Q: What does BEEF-vdW give for a neutral zirconium monovacancy ($\mathrm{V_{Zr}}$) in Zr$_{2}$Ta$_{3}$WC$_{6}$ (space group No. 164) (36-atom cell, μ$_{i}$ = μ$_{i}$(pure element)) (remark: doubtful: it includes the strain energy of another functional's geometry)?
A: The E$_{form}$ is 5.71 eV.

Task: estimate the PET-OMat-S (machine-learned potential) result for a neutral germanium monovacancy ($\mathrm{V_{Ge}}$) (next to 5 Mo and 5 W) in W$_{5}$Mo$_{5}$Ge$_{6}$ (space group No. 1) (32-atom cell, μ$_{i}$ = μ$_{i}$(pure element)).
Answer: E$_{form}$ 1.87 eV

Task: estimate the DFT-HSE06 result for a neutral aluminum antisite on the nickel site ($\mathrm{Al_{Ni}}$) in Ni$_{2}$Cu$_{3}$Al$_{3}$ (space group No. 189) (24-atom cell, μ$_{i}$ = μ$_{i}$(pure element)) (remark: doubtful: it includes the strain energy of another functional's geometry).
Answer: E$_{form}$ 1.65 eV

Q: What does DFT-PBEsol give for a neutral palladium monovacancy ($\mathrm{V_{Pd}}$) (next to 4 Mg and 8 Pd) in MgNbPd$_{6}$ (space group No. 123) (32-atom cell, μ$_{i}$ = μ$_{i}$(pure element))?
A: The E$_{form}$ is 1.81 eV.

Q: What does DFT-r2SCAN give for a neutral zinc monovacancy ($\mathrm{V_{Zn}}$) (site 5 of 6) in MgZn$_{3}$S$_{4}$ (space group No. 156) (48-atom cell, μ$_{i}$ = μ$_{i}$(pure element)) (remark: doubtful: it includes the strain energy of another functional's geometry)?
A: The E$_{form}$ is 4.71 eV.

Task: estimate the DFT-HSE06 result for a neutral zinc monovacancy ($\mathrm{V_{Zn}}$) in HfZrZn$_{4}$ (space group No. 216) (24-atom cell, μ$_{i}$ = μ$_{i}$(pure element)) (remark: doubtful: it includes the strain energy of another functional's geometry).
Answer: E$_{form}$ 1.76 eV

Q: What does DFT-PBEsol give for a neutral carbon monovacancy ($\mathrm{V_{C}}$) (site 1 of 2) in Ti$_{5}$Ru$_{2}$C$_{3}$ (space group No. 166) (40-atom cell, μ$_{i}$ = μ$_{i}$(pure element))?
A: The E$_{form}$ is 1.64 eV.

Task: estimate the r2SCAN+D3(BJ)-ATM result for a neutral aluminum monovacancy ($\mathrm{V_{Al}}$) in Ti$_{6}$Al$_{2}$O (space group No. 225) (36-atom cell, μ$_{i}$ = μ$_{i}$(pure element)).
Answer: E$_{form}$ 4.28 eV

Task: estimate the SevenNet-0 (machine-learned potential) result for a neutral Si vacancy (site 5 of 7) in Si7C4Ge3 (space group P1) (28-atom cell, from the pure elements) (remark: doubtful: it relaxed to a cell whose proportions differ from the given one's by over 8%).
Answer: E$_{form}$ 0.73 eV

Task: estimate the DFT-HSE06 result for neutral fluorine in an interstitial position ($\mathrm{F_{i}}$) in CuInAl$_{4}$O$_{8}$ (space group No. 216) (28-atom cell, μ$_{i}$ = μ$_{i}$(pure element)) (remark: doubtful: it includes the strain energy of another functional's geometry).
Answer: E$_{form}$ -0.43 eV

Task: estimate the PET-MAD-S 1.6 (machine-learned potential) result for a neutral tin monovacancy ($\mathrm{V_{Sn}}$) in Ag$_{4}$Sn$_{3}$Se$_{8}$ (space group No. 166) (30-atom cell, μ$_{i}$ = μ$_{i}$(pure element)).
Answer: E$_{form}$ 2.19 eV

Task: estimate the DFT-HSE06 result for a neutral boron interstitial ($\mathrm{B_{i}}$) in MgB (space group No. 166) (B-rich case, periodic cell with 52 atoms) (remark: doubtful: it includes the strain energy of another functional's geometry).
Answer: E$_{form}$ 2.08 eV